DFT results

Formula & Symmetry & System & Method & Result \\
\hline
Sn9La2Mg & P4/mmm & Pb_Sn (site 3 of 4), 1 in 18 & HSE12s & D(E) averaged from about 0.4 eV below to about 0.4 eV above EF 0.431 states/eV per atom \\
Ni5Pt5Co2 & C2/m & V_Co⁰, 36-atom cell & r²SCAN & average outward breathing displacement of the defect's nearest neighbours -0.014 angstrom; largest displacement of a host atom 0.090 angstrom \\
SnVO4 & Cmmm & - & r²SCAN & Hill shear modulus 117.0 GPa; Hill Young's modulus EH 300.9 GPa; largest local spin magnetic moment μ_spin 0.884 μ_B; Poisson's ratio (Hill) 0.286; longitudinal wave speed cL in a polycrystal 8.121 km s⁻¹; shear sound speed (polycrystalline) 4.445 km s⁻¹ \\
CrMoW & P4/nmm & - & r²SCAN & D(E) averaged from about 0.2 eV below to about 0.2 eV above EF 0.553 states/eV per atom \\
PdMnO4 & P21/c & V_Pd⁰, 36-atom cell & PBEsol+DMFT & largest lasting magnetic moment of any d shell in the paramagnetic regime 2.871 μ_B; maximum equal-time d-shell moment 3.097 μ_B \\
SnGe4Si & Pm & - & r²SCAN & cell parameter a 7.091 angstrom; unit-cell parameter b 4.087 angstrom; c lattice constant 10.02 angstrom \\
InAl7Pt6Si & P1 & - & GGA-PBEsol & enthalpy of formation -0.86 eV atom⁻¹ \\
AlGa5InSb7 & P1 & middle pair & PET-OMAD-S (machine-learned potential) & defect–defect interaction energy (negative if attractive) -0.038 eV \\